First-principles data

formula & space group & system & method & remark & result \\
\hline
diamond cubic Si & Fd-3m & Al on Si's site next to Ga on Si's site, in its lowest form at each charge & DFT (r2SCAN) & - & lowest principal value of the elastic dipole (positive if it expands the crystal) (charge 0) -3.1 eV; middle principal value of the elastic dipole (positive if it expands the crystal) (charge 0) 10.1 eV; highest principal value of the elastic dipole (positive if it expands the crystal) (charge 0) 10.1 eV \\
wurtzite AlN & P63mc & Cl_i, minimum-energy geometry along the jump path & hybrid DFT (HSE06) & not checked against measurements & lowest principal value of the elastic dipole (positive if it expands the crystal) (charge +1, Fermi level at the valence band top) 10.2 eV; middle principal value of the elastic dipole (positive if it expands the crystal) (charge +1, Fermi level at the valence band top) 17.0 eV; highest principal value of the elastic dipole (positive if it expands the crystal) (charge +1, Fermi level at the valence band top) 35.8 eV \\
zinc-blende GaAs & F-43m & (V_Ga–O_As) defect complex, ground-state configuration in each charge state & DFT (r2SCAN) & - & lowest principal value of the elastic dipole (positive if it expands the crystal) (charge 0) -18.5 eV; middle principal value of the elastic dipole (positive if it expands the crystal) (charge 0) -18.5 eV; highest principal value of the elastic dipole (positive if it expands the crystal) (charge 0) -2.3 eV \\
α-Al2O3 & R-3c & Li on Al's site, in its lowest form at each charge & hybrid DFT (HSE06) & the supercell may bias an open shell's anisotropy; not checked against measurements & lowest principal value of the elastic dipole (positive if it expands the crystal) (charge -1, Fermi level at the valence band top) 0.5 eV; middle principal value of the elastic dipole (positive if it expands the crystal) (charge -1, Fermi level at the valence band top) 9.4 eV; highest principal value of the elastic dipole (positive if it expands the crystal) (charge -1, Fermi level at the valence band top) 10.2 eV \\
cubic Y2O3 & - & (V_Y–N_O) defect complex, ground-state configuration in each charge state & hybrid DFT (HSE06) & not checked against measurements & lowest principal value of the elastic dipole (positive if it expands the crystal) (charge +2, Fermi level at the valence band top) 0.3 eV; middle principal value of the elastic dipole (positive if it expands the crystal) (charge +2, Fermi level at the valence band top) 4.3 eV; highest principal value of the elastic dipole (positive if it expands the crystal) (charge +2, Fermi level at the valence band top) 6.5 eV \\
wurtzite GaN & P63mc & Ta_i, ground-state configuration in each charge state & hybrid DFT (HSE06) & the same atoms are lower as another defect; not checked against measurements & lowest principal value of the elastic dipole (positive if it expands the crystal) (charge +2, Fermi level at the valence band top) 23.5 eV; middle principal value of the elastic dipole (positive if it expands the crystal) (charge +2, Fermi level at the valence band top) 29.6 eV; highest principal value of the elastic dipole (positive if it expands the crystal) (charge +2, Fermi level at the valence band top) 32.3 eV \\
hcp Co & P63/mmc & In on Co's site & RPBE & this method missed its lab check & lowest principal value of the elastic dipole (positive if it expands the crystal) 10.9 eV; middle principal value of the elastic dipole (positive if it expands the crystal) 10.9 eV; highest principal value of the elastic dipole (positive if it expands the crystal) 11.9 eV \\
monoclinic HfO2 & P21/c & Pd on Hf's site, in its lowest form at each charge & DFT (r2SCAN) & not checked against measurements & lowest principal value of the elastic dipole (positive if it expands the crystal) (charge 0) -9.8 eV; middle principal value of the elastic dipole (positive if it expands the crystal) (charge 0) -0.9 eV; highest principal value of the elastic dipole (positive if it expands the crystal) (charge 0) 4.7 eV \\
zinc-blende GaP & F-43m & H_i, ground-state configuration in each charge state & hybrid DFT (HSE06) & not checked against measurements & lowest principal value of the elastic dipole (positive if it expands the crystal) (charge +1, Fermi level at the valence band top) 4.9 eV; middle principal value of the elastic dipole (positive if it expands the crystal) (charge +1, Fermi level at the valence band top) 4.9 eV; highest principal value of the elastic dipole (positive if it expands the crystal) (charge +1, Fermi level at the valence band top) 9.7 eV \\
ZnGaInO4 & P2/m & Ir_Ga, cation-ordered cell, minimum-energy defect configuration for every charge state & DFT (r2SCAN) & not checked against measurements & lowest principal value of the elastic dipole (positive if it expands the crystal) (charge +2, Fermi level at the valence band top) 6.8 eV; middle principal value of the elastic dipole (positive if it expands the crystal) (charge +2, Fermi level at the valence band top) 9.7 eV; highest principal value of the elastic dipole (positive if it expands the crystal) (charge +2, Fermi level at the valence band top) 15.1 eV \\
3C-SiC & - & (O_C–C_Si) defect complex, ground-state configuration in each charge state & DFT (r2SCAN) & not checked against measurements & lowest principal value of the elastic dipole (positive if it expands the crystal) (charge +2, Fermi level at the valence band top) -20.5 eV; middle principal value of the elastic dipole (positive if it expands the crystal) (charge +2, Fermi level at the valence band top) -20.5 eV; highest principal value of the elastic dipole (positive if it expands the crystal) (charge +2, Fermi level at the valence band top) 4.7 eV \\
L12 ScAl3 & Pm-3m & Li_Al & DFT (r2SCAN) & not checked against measurements & lowest principal value of the elastic dipole (positive if it expands the crystal) 1.0 eV; middle principal value of the elastic dipole (positive if it expands the crystal) 1.0 eV; highest principal value of the elastic dipole (positive if it expands the crystal) 1.7 eV \\